Computed values

Within r²SCAN, rhombohedral Ba2 O6 Se1 Zn1 (R-3m, No. 166) is found to have an effective mass of electrons of 0.35 m₀.
Bi2Sn3P6 (R3m) was studied in vdW-DF-cx (remark: doubtful: it includes the strain energy of another functional's geometry), where its E_form equals 0.0 eV per atom.
Measurements on SrRuO3 (perovskite, Pnma) find an ordered moment of 1.4 μB (for Ru, neutron diffraction). orthorhombic SRO (SrRuO3) (Imma, No. 74) was studied in r²SCAN, where its electronic DOS in a window of about ±0.2 eV centered on the Fermi energy equals 0.243 states/eV per atom, its spin polarisation near the Fermi level equals -98.47 % and its maximum local spin moment equals 1.427 μ_B.
Within SG4, trigonal Ca1 O6 Sn1 Te1 (P312, No. 149) is found to have a computed E_gap of 2.7 eV.
Within TPSS, zinc silicate-II (-3% uniaxial strain along [001]) is found to have an effective mass of electrons of 0.33 m₀.
Within OFR2, Hf2Al2C3 (C2/m) is found to have an E_form of -0.5 eV per atom.
Within GGA-PBEsol, orthorhombic Al2 Fe3 (Fdd2, No. 43) is found to have a computed E_gap of 0.0 eV.
Within GGA-PBEsol, trigonal silver yttrium molybdate (YAgMo2O8) (P-3m1, No. 164) (remark: doubtful: two programs disagree under PBEsol) is found to have an effective mass of electrons of 2.39 m₀.
tetragonal Hg3 Se1 Te2 (I-4m2, No. 119) was studied in PET-OMAD-S+D3(BJ) (machine-learned potential), where its volume equals 31 Å^3/atom.
PtAl (R-3m) was studied in LDA, where its electronic DOS in a window of about ±0.2 eV centered on the Fermi energy equals 0.349 states/eV per atom and its ⟨vF⟩ equals 8.582 10⁵ m/s.
Within r²SCAN, monoclinic Nb8 Ni3 Pd1 (C2/m, No. 12) is found to have a density of 9.007 g cm⁻³, a nearest-neighbor distance averaged over all atoms of 2.645 angstrom, a lattice constant a of 8.441 angstrom, a unit-cell edge length b of 7.123 angstrom, a unit cell dimension c of 6.633 angstrom and a lattice angle β of the conventional cell of 108.5 degrees.
trigonal Bi1 Cu2 In5 Ni2 (P3m1, No. 156) (on the lattice of Ni2Ag2In5Bi) was studied in r²SCAN, where its electronic DOS in a window of about ±0.2 eV centered on the Fermi energy equals 0.458 states/eV per atom.